Q: What does DFT (r2SCAN) give for a Ga atom (with a share of the trapped electrons; neighbours O at 1.84, 1.84 and 1.95 Å; nearest metal In at 2.68 Å; 1.63 Å from the defect) at an O vacancy (charge 0; the missing O was bonded to 1 In and 2 Ga; nearest metals In at 1.6 Å, Ga at 1.6 Å, Ga at 2.5 Å, Ga at 3.3 Å and Ga at 3.6 Å) in InGaZnO4 in a low-density amorphous state at 4.75 g/cm³ (remark: such values missed their lab check; a learned potential made the glass; includes a lasting rearrangement of the glass)?
A: The NQCC C_Q for Ga-71 is 16.1 MHz and the electric field gradient asymmetry parameter is 0.21.

Q: What does HSE06 on r2SCAN geometries give for a Ga atom (bonded to 5 O at 1.90 to 2.01 Å) in amorphous form of Ga2O3 (quenched sample no. 3, free of defects) (remark: such values missed their lab check; a learned potential made the glass; the sign means little, as η is near 1)?
A: The NQCC C_Q for Ga-71 is -16.1 MHz.

Task: estimate the LAK on r2SCAN geometries result for a Ga atom (bonded to 4 O; 3.46 Å from the defect) at an O vacancy (charge 0; the missing O was bonded to 1 In and 2 Ga; nearest metals Ga at 1.5 Å, In at 1.9 Å, Ga at 2.4 Å, Ga at 2.7 Å and Ga at 3.5 Å) in amorphous In-Ga-O with In:Ga = 3:1 (remark: such values missed their lab check; a learned potential made the glass).
Answer: NQCC C_Q for Ga-71 -16.7 MHz

Q: What does r2SCAN with semicore states give for a Ga atom (bonded to 4 O at 1.81 to 1.88 Å) in a-InGaZnO (In:Ga:Zn = 1:1:2) (quenched sample no. 3, free of defects) (remark: such values missed their lab check; a learned potential made the glass)?
A: The NQCC C_Q for Ga-71 is 17.7 MHz.

Task: estimate the DFT (r2SCAN) result for a Ga atom (bonded to 4 O; 3.86 Å from the defect) at an O vacancy (charge +2; the missing O was bonded to 3 In; nearest metals In at 2.3 Å, In at 2.4 Å, In at 2.7 Å, Ga at 3.0 Å and Zn at 3.1 Å) in amorphous In-Ga-Zn oxide (In:Ga:Zn = 4:2:3) (remark: such values missed their lab check; a learned potential made the glass; includes a lasting rearrangement of the glass).
Answer: NQCC C_Q for Ga-71 31.7 MHz and electric field gradient asymmetry parameter 0.39

Task: estimate the HSE06 on r2SCAN geometries result for a Ga atom (bonded to 4 O; 3.59 Å from the defect) at interstitial H (charge +1; as a hydroxyl; nearest metals In at 2.6 Å, In at 2.7 Å, Ga at 2.9 Å, In at 3.0 Å and Ga at 3.1 Å) in a-InGaZnO (In:Ga:Zn = 3:1:2) (remark: such values missed their lab check; a learned potential made the glass).
Answer: NQCC C_Q for Ga-71 11.0 MHz